HSE06 hybrid DFT run on AlAs (F-43m), migration of the Br interstitial, zinc-blende, q = -1 finished: 3D migration barrier = 0.74 eV
RPA+ on r2SCAN's orbitals run on ZnSe, He migration by the interstitial mechanism, zinc-blende, charge 0 (remark: this method missed its lab check) finished: 3D migration barrier = 0.65 eV
r2SCAN on a learned potential's paths run on Ni (Fm-3m), Ni migration by the interstitial mechanism, path: the easiest finished: diffusion barrier = 0.12 eV
r2SCAN+U on a learned potential's paths run on Sr2YFe2AlO7 (Ima2), Sr migration by the vacancy mechanism, charge: 2, path: the easiest finished: diffusion barrier = 0.79 eV
HSE06 hybrid DFT run on BN, migration of the Cu interstitial, zinc-blende, q = +1 (remark: this method missed its lab check) finished: 3D migration barrier = 0.45 eV
HSE06 hybrid DFT run on MoS₂, migration of the Ti interstitial, bulk 2H, q = +2, unpaired electrons: 2 (remark: r2SCAN's barrier changed by -0.16 eV from the smaller supercell to the larger, so it may not be converged in the cell's size; this method missed its lab check) finished: migration barrier in the (0 0 1) plane = 1.04 eV
RPA+ on r2SCAN's orbitals run on SiO₂, migration of the Zn interstitial, α-quartz, q = 0 (remark: this method missed its lab check) finished: migration energy along the [0 0 1] direction = 0.07 eV
r2SCAN meta-GGA run on Al (Fm-3m), vacancy-assisted diffusion of substitutional Re on Al sites, fcc (remark: The lowest form has the vacancy as far from the guest as the definition allows, so they may repel, and be kept together only by the definition) finished: 3D migration barrier = 2.80 eV, energy of the highest saddle point for an impurity jump = 2.80 eV, Arrhenius activation energy for diffusion = 3.54 eV, E_form(vacancy) = 0.79 eV, Eb(sol–vac) (attraction positive) = 0.05 eV